r2SCAN with semicore states run on a-Ga-Zn-O (cation ratio Ga:Zn = 5:1), Ga atom (bonded to 5 O at 1.86 to 2.14 Å), defect-free, quenched sample 7 (remark: such values missed their lab check; a learned potential made the glass) finished: quadrupole coupling C_Q of ⁷¹Ga = 24.6 MHz